Computed values

[hybrid DFT (HSE06)] Ra2SrPtO6 in Fm-3m, (110) surface, 12.1 Å film (remark: doubtful: it includes the strain energy of another functional's geometry): surface formation energy = 0.6 J/m^2